First-principles data

## clean Rh(111) vs. a-Si3N4, σ(NH2) = 4.3 nm⁻², σ(NH) = 4.3 nm⁻², initial uptake of MoF6 with no inhibitor, precursor partial pressure 10 Pa
transition-state theory on optB88-vdW//r2SCAN+rVV10 (no better than guessing on published processes) results
remark: r2SCAN+rVV10 missed its lab check on sticking probabilities; first steps on ideal surfaces, not a film's selectivity; one patch of a glass that a learned potential made; the limits are for a further step that takes 1 s or no time; the slab has a lower form; this approach missed its lab check on selectivity
lower bound on log10(r_uptake on Rh(111) / r_uptake on Si3N4) at 250 °C: -9.5
lower bound on log10(r_uptake on Rh(111) / r_uptake on Si3N4) at 400 °C: -9.6
lower bound on log10(r_uptake on Rh(111) / r_uptake on Si3N4) at 550 °C: -10.8
orders of magnitude by which uptake on Rh(111) is faster than on Si3N4 at 250 °C, upper limit: 0.5
orders of magnitude by which uptake on Rh(111) is faster than on Si3N4 at 400 °C, upper limit: 1.6
orders of magnitude by which uptake on Rh(111) is faster than on Si3N4 at 550 °C, upper limit: 1.8